First-principles data

Si dangling bond with three Si back-bonds in the presence of added O, near the nitrided SiO2/Si(001) interface, in the silicon, 1.4 Å away from interface 1 / TASK (remark: one site in one model; one charge is only metastable; a lower structure may be missing; the passivant also bonds to other atoms; the defect moves or rebonds away from this site; the same calculation in HSE06 missed its lab check) / thermodynamic transition level ε(+1/0) relative to the Si valence band maximum: -0.06 eV
missing O atom near the interface of amorphous La2O3 with amorphous SiO2, depth 3.1 Å from interface 1 into amorphous La2O3, site bonded to 4 La, E_F at VBM(a-La2O3), relative to gas-phase O2 molecules / r²SCAN (remark: one site in one model; not checked against measurements) / formation energy, charge state +1: 2.60 eV / formation energy, charge state 0: 5.96 eV
Si2CN4 (space group Aea2), Li on Si's site / HSE06 (remark: the host's gap may be too narrow) / E(1-/3-) - E_VBM: 2.56 eV / E_CBM - E(1-/3-): 3.22 eV
pristine monoclinic ZrO2(-111), surface Zr atom (bonded to 6 O and H; 1.4 Å below the adsorbate-free surface's top heavy atom; one of 3 alike) beside intact adsorbed Si2H6, surface concentration Γ = 0.75 nm⁻² / r2SCAN ΔSCF on r2SCAN+rVV10 geometries (remark: its lab check passed, but had no case like this; at best metastable, as a reacted form is lower; less sure, as electrons probably drifted into a level that the hole pulls down; less sure for a transition metal in a compound) / Zr 3d5/2 BE shift from the substrate signal: -0.09 eV / relaxation contribution to the Zr 3d5/2 chemical shift with respect to the substrate peak: -0.08 eV
Fe at the coincidence interface of Mo(110) with O-terminated α-quartz SiO2(0001), most stable interstitial site, one solute atom per 1.19 nm², matched at 17:6 surface cells, rotated by 4.7°, SiO2 strained by -0.9% and -4.3% / r²SCAN (remark: not checked against measurements; an idealized interface, with no sites tried inside the SiO2; the partner has distorted) / E_seg relative to a substitutional site in bulk Mo (negative if bound): -0.59 eV
ferroelectric orthorhombic hafnium oxide, C atom occupying an O lattice site, O site with 4 Hf ligands, mean bond length 2.18 Å, net spin moment 1 μB when the charge is +5 and 0 μB when it is +4 / DD-r2SCAN (remark: it has rearranged away from the named sites; one charge is never the lowest (negative U); an unsure charge correction; a lower structure may be missing; such values missed their lab check) / vertical transition energy for radiative electron capture, initial charge state +5: 3.14 eV / vertical optical transition energy for electron ionization at q = +4: 6.50 eV / vertical PL energy, valence band hole captured by the defect at q = +4: 0.37 eV / vertical photoionization energy for hole emission from charge state +5: 3.73 eV
H-doped In2O3 (Ia-3, 4.8×10²⁰ cm⁻³, 1.04% of O sites substituted), neutral dopants arranged periodically, fixed undoped r2SCAN cell, without spin-orbit interaction / TASK on r2SCAN geometries (remark: not checked against measurements) / energy shift upon doping of the lowest component of the split valence band maximum: -0.155 eV / VBM spectral weight (lowest split component): 8 % / energy of the second-lowest VBM-derived level in the doped crystal relative to the undoped VBM: -0.002 eV / spectral weight w of the second-lowest-lying state split from the VB edge: 90 %
antipolar Pbca phase of Hf0.5Zr0.5O2 with Sr substituted on 6.25% of the cation sites and 3.12% of the O sites vacant for charge compensation, in-plane lattice fixed to the polar phase's (001) plane at 0% biaxial strain, most stable orientation of this phase, one Hf15Zr15Sr2O62 special quasirandom structure / LDA (remark: not checked against measurements) / energy difference from the polar Pca2_1 film, E − E_film(Pca2_1): -19.3 meV per formula unit
Cl-terminated Ge(100)-(2×1), one Cl per dimer atom, after substituting F for 6.3 Cl per nm², reaction Cl(surface) + 1/2 F2(g) → F(surface) + 1/2 Cl2(g), 1.28 nm² supercell / HSE06//r2SCAN+rVV10 (remark: r2SCAN+rVV10 missed its lab check on metals) / mean reaction energy between zero coverage and this coverage: -1.59 eV
InGaZnO4 (amorphous), reaction Zn-O + H2 → Zn-H + H-O of one molecule with one Zn-O bond, attack on Zn with 4 O ligands, at one bond of length 1.97 Å selected for a low TS, leaving O attached to 2 Zn and 2 In at 84°, 113° and 166° relative to the bond / rev-vdW-DF2 on r2SCAN+rVV10 geometries (remark: not checked against measurements; a learned potential made the glass; the search is unsure in glasses with a metal) / energy of the unreacted molecule adjacent to the bond vs. the isolated molecule and guest-free glass: 0.25 eV
gaseous GaH(OMe), name: hydrido(methoxo)gallium / G0W0@ωB97X-D3(BJ)//ωB97X-D3(BJ) (remark: not checked against measurements) / negative of the energy of occupied level 7 relative to vacuum, counted from the highest, degenerate levels grouped: 15.2 eV / negative of the energy of occupied level 8 relative to vacuum, counted from the highest, degenerate levels grouped: 16.2 eV / negative of the energy of occupied level 9 relative to vacuum, counted from the highest, degenerate levels grouped: 21.9 eV / negative of the energy of occupied level 10 relative to vacuum, counted from the highest, degenerate levels grouped: 26.5 eV / negative of the energy of occupied level 11 relative to vacuum, counted from the highest, degenerate levels grouped: 30.3 eV
substitutional N on an O site near the amorphous Al2O3/amorphous InGaZn4O7 interface, interface 1, depth 2.3 Å into a-Al2O3, 4 aluminum neighbors / HISS (remark: one site in one model; the glass itself may hold the carrier; includes a wider rearrangement of the stack; not converged with the cell's size; the same calculation in HSE06 missed its lab check) / +5/+4 trap level above the valence band edge of amorphous InGaZn4O7: 0.79 eV
O3 on an otherwise clean Cu(110) surface, coverage 0.93 per nm², reacted: split into 3 × O (on Cu), 2 O-O bonds opened / vdW-DF2 (remark: the same calculation in r2SCAN+rVV10 missed its lab check; other products may be lower) / adsorption energy of the reacted state relative to the gas-phase molecule (negative if exothermic): -6.95 eV
ζ-niobium pentoxide, Au atom occupying a Nb lattice site / DD-RSH-CAM / nearest-neighbour Au–O distance, charge state 0: 1.94 Å / Au displacement from the ideal lattice site, charge state 0: 0.22 Å / nearest-neighbour Au–O distance, charge state -2: 1.95 Å / Au displacement from the ideal lattice site, charge state -2: 0.20 Å / nearest-neighbour Au–O distance, charge state -3: 2.06 Å / Au displacement from the ideal lattice site, charge state -3: 0.13 Å
•N≡Al3 center near the interface of Al2O3 on Al0.25Ga0.75N(0001), 1.1 Å into the Al0.25Ga0.75N from interface 2, the N face, (000-1), of Al0.25Ga0.75N against Al2O3, total charge 0, reaction: N-H → bare N + H on a nearby anion / r2SCAN + transition-state theory with a kT/h prefactor (remark: one path at one site in one model; not checked against measurements) / log10 k_f (k_f in s⁻¹, ZPE-corrected) at 125 °C: -5.2 / log10 k_f (k_f in s⁻¹, ZPE-corrected) at 400 °C: 2.4 / log10(k_rev/s⁻¹) with zero-point energy correction at 125 °C: 10.4 / log10(k_rev/s⁻¹) with zero-point energy correction at 400 °C: 11.7
SiMe3Cl adsorbed on bare amorphous Al2O3, coverage 0.90 per nm², intact / r2SCAN+rVV10 (remark: not checked against measurements; one small patch, and a learned potential made the glass; at best metastable, as a reacted form is lower in r2SCAN+rVV10) / binding energy to the surface (negative if bound): -0.92 eV
α-cristobalite SiO2(101) slab with single (Q3) silanols at a coverage of 4.9 nm⁻², C atom (in C12H31GaN3; bonded to 2 H, N and C; C-N 1.49 Å, C-C 1.51 Å; one of 2 alike) of reacted Ga(NEt2)3 (turned into C12H31GaN3 (with H from the slab, on O)), surface concentration Γ = 0.61 nm⁻² / r2SCAN ΔSCF on r2SCAN+rVV10 geometries (remark: not checked against measurements; other products may be lower) / core-level C 1s binding-energy shift (relative to C bonded to 2 H, N and C in gaseous Ga(NEt2)3): 0.88 eV / initial-state part of the C 1s shift (relative to C bonded to 2 H, N and C in gaseous Ga(NEt2)3): 1.38 eV / final-state (screening) part of the C 1s shift (relative to C bonded to 2 H, N and C in gaseous Ga(NEt2)3): -0.50 eV
VOCl2 + CH3Cl abstraction channel of the gas-phase VOCl3 + CH3 reaction / transition-state theory with Eckart tunneling on PBE0-D3(BJ)//ωB97X-D3(BJ) (remark: not checked against measurements) / log₁₀ of the second-order rate constant (cm³ molecule⁻¹ s⁻¹) in the infinite-pressure limit at 100 °C: -12.7 / log₁₀ of the second-order rate constant (cm³ molecule⁻¹ s⁻¹) in the infinite-pressure limit at 200 °C: -12.6 / log₁₀ of the second-order rate constant (cm³ molecule⁻¹ s⁻¹) in the infinite-pressure limit at 300 °C: -12.5 / log₁₀ of the second-order rate constant (cm³ molecule⁻¹ s⁻¹) in the infinite-pressure limit at 400 °C: -12.4
wurtzite ZnO (space group P63mc), N on O's site next to a vacancy of O, charge +2, Cs symmetry, local vibrational mode: the only one / HSE06 at r2SCAN's lattice (remark: its lab check passed, but had no case like this) / harmonic vibrational frequency: 662 cm⁻¹
amorphous In-Zn oxide (In:Zn = 1:1), O atom (bonded to 2 In and 2 Zn; 3.18 Å from the defect) at an O vacancy holding one H (charge -1; as H on metal; the missing O was bonded to 1 In and 2 Zn; nearest metals Zn at 1.7 Å, In at 1.9 Å, Zn at 2.0 Å, Zn at 3.1 Å and Zn at 3.4 Å) / LAK on r2SCAN geometries (remark: such values missed their lab check; a learned potential made the glass; it may ionize in a larger cell; metals trap two of the electrons, and in HSE06 such forms are almost never as stable as charge +1) / C_Q(¹⁷O): 2.39 MHz
initially bare Si(111), with adatoms and rest atoms (2×2), then modified (added H: 2.6 per nm²), recoil ejection of SiH from the surface, SiH with 3 Si-Si bonds to the surface given 8.937 eV of translational energy straight out along the normal, its Si starting 2.86 Å under the highest atom, single run in a 1.54 nm² cell at 0 K / r2SCAN molecular dynamics / mag. moment on the SiH (atomic spheres, 107.41 fs): 0.28 Bohr magnetons
the reaction cyclo[CCCCCHCH]* → CCCHCHCC* on Si/Ti-terminated Ti5Si3(0001) / rev-vdW-DF2 (remark: not checked against measurements; the program warned about an electronic state) / ΔE_r (each adsorbed species calculated separately): -0.50 eV
Zn-doped Ti(0001) (one substitutional dopant, site 4.5 Å below the surface) / RPBE on rescaled rev-vdW-DF2 geometries (remark: the same calculation in rev-vdW-DF2 missed its lab check on pure metals; magnetic, but relaxed without spin) / E_f(Zn_Ti) with respect to solid Zn and Ti: -0.32 eV
wurtzite gallium nitride (space group P63mc), Li at an interstitial site neighboring an As atom occupying a N lattice site, lowest formation energy configuration for each q / DD-r2SCAN (remark: the pair may not be bound; not checked against measurements) / lowest principal value of the force dipole tensor at defect charge q = +2, Fermi level at the top of the valence band (positive when it dilates the crystal): 25.9 eV / middle principal elastic dipole moment at charge +2, Fermi level at VBM (sign convention: positive expands the crystal): 28.6 eV / largest eigenvalue of the defect force-dipole tensor at charge +2, with the Fermi level at the valence band edge (positive when the defect expands the lattice): 31.4 eV
bare, unpassivated (101) surface of the anatase polymorph of TiO2, Cl atom (in ClF2; bonded to 2 F, and to O of the surface) of reacted ClF3 (split into ClF2 (on O) and F (on Ti)), surface concentration Γ = 0.86 nm⁻² / r2SCAN ΔSCF on r2SCAN+rVV10 geometries (remark: not checked against measurements; other products may be lower) / initial-state part of BE(Cl 2p3/2) − BE(2p3/2 of Cl bonded to 3 F in ClF3 gas): -0.49 eV
uncovered (100) face of Si0.5Ge0.5, reconstructed into asymmetric dimers with primitive (2×2) periodicity, C atom (in C2H6N; bonded to 3 H and N; one of 2 alike) of reacted Sn(NMe2)4 (split into C6H18N3Sn (on Ge and Si) and C2H6N (on Si)), surface concentration Γ = 0.82 nm⁻² / HSE06 ΔSCF on r2SCAN+rVV10 geometries (remark: its lab check passed, but had no case like this; one random arrangement of the alloy; other products may be lower) / E_B(C 1s) (adsorbate-free surface E_vac = 0, calibrated to one experimental line): 290.34 eV
tetragonal ordered AlSb0.5As0.5 (space group P-4m2), H atom occupying an As lattice site, alloy with ordered site occupancies / r2SCAN+rVV10 / nearest-neighbour H–Al distance, charge state +2: 1.87 Å / H displacement from the ideal lattice site, charge state +2: 1.11 Å / nearest-neighbour H–Al distance, charge state 0: 1.79 Å / H displacement from the ideal lattice site, charge state 0: 1.41 Å / nearest-neighbour H–Al distance, charge state -1: 1.66 Å / H displacement from the ideal lattice site, charge state -1: 1.32 Å
Rh_1 on Pd(111) / RPBE (remark: the same calculation in r2SCAN+rVV10 missed its lab check on barriers; the slab's magnetism may be an artefact) / surface migration energy by the hopping mechanism, easiest direction: 0.094 eV
interstitial O at the coincidence interface of Pnma NiSi(010) with two sheets of graphene, most stable interstitial site, one solute atom per 1.13 nm², matched at 4:21 surface cells, rotated by 12.6°, graphene strained by 2.4% and 1% / r2SCAN+rVV10 (remark: not checked against measurements; an idealized interface, with no sites tried inside the graphene) / segregation energy from its most stable form, which pushes one Ni off its site into an interstice, in bulk NiSi (negative if bound): -3.52 eV
amorphous phase of In-Ga-Zn-O with 3:2:1 cation stoichiometry, In atom (bonded to 5 O; 2.57 Å from the defect) at interstitial H (charge +1; as a hydroxyl; nearest metals In at 2.3 Å, In at 2.5 Å, In at 2.6 Å, Zn at 2.7 Å and In at 2.8 Å) / HSE06 on r2SCAN geometries (remark: such values missed their lab check, which had only other elements; a learned potential made the glass) / QCC C_Q for In-115: 266 MHz
SiO2 on Si0.75Ge0.25(110) strained to Si, Si dangling bond (backed by three Si, a centre of the Pb family) with added Cl near the interface, 1.0 Å into the Si0.75Ge0.25 from interface 1 / HSE06 (remark: one site in one model) / net spin magnetic moment in charge state 0: 0.00 Bohr magnetons / shortest bond distance from the Cl atom, to a neighbouring Si, charge state 0: 2.066 Å / q_IAO(Cl), charge state 0: -0.27 e
reaction Ir(C2H4)2(acac)* → Ir(C2H4)(acac)* + C2H4* on Ir(111) precovered with 6.2 CH3 per nm², 1.61 nm² cell, acac: acetylacetonate / harmonic transition-state theory on RPBE//rev-vdW-DF2 (remark: a lower path may have been missed; no saddle was found on the path; may be too fast, as any rise to the separated fragments isn't counted) / log10 of the unblocked reaction probability per gas-surface encounter at 300 °C (no blocking by the layer): -48.5